First-principles data

Compound & System & Theory & Remark & d$_{TS}$(C-H), breaking bond [angstrom] & TS imaginary mode frequency with a frozen slab (absolute value) [cm⁻¹] & net charge on the adsorbate at the saddle point (Bader partitioning) [e] & Zero-point energy correction to the forward activation energy [eV] \\
\hline
HCOOH(ad) → COOH(ad) + H(ad) on EtCp/Rh(211) (EtCp precoverage 1.7 × 10¹⁴ cm⁻²) & 1.78 nm² cell & rev-vdW-DF2 & - & 1.33 & 225 & -0.34 & -0.10 \\
elementary step CH$_{3}$CH$_{2}$I(ad) → CH$_{3}$CHI(ad) + H(ad) on acac-modified Mo(110) (ligand density 2.3 nm⁻²) & 1.75 nm² cell, acac: acetylacetonate & rev-vdW-DF2 & the layer has a lower arrangement that the search missed & 1.52 & 1221 & -0.39 & -0.16 \\
elementary step Ir(CH$_{2}$CHCH$_{2}$)$_{3}$* → Ir(CH$_{2}$CHCH$_{2}$)$_{2}$(CH$_{2}$CHCH)* + H* on CO-covered Ir(111) with 5.6 preadsorbed CO per nm² & 1.61 nm² cell & rev-vdW-DF2 & the barrier may be too high, as the path starts above the reactants' lowest state & 1.48 & 600 & 0.22 & -0.19 \\